DFT results

MgCe2Ni2 [P4/mbm, tetragonal], (100) surface, 11.2 Å slab by DFT-PBEsol => surface energy 1.4 J/m²
ScAlGe [C2/m, monoclinic], (100) surface, 4.1 Å slab by hybrid DFT (HSE06) (remark: doubtful: it includes the strain energy of another functional's geometry) => surface energy 1.1 J/m²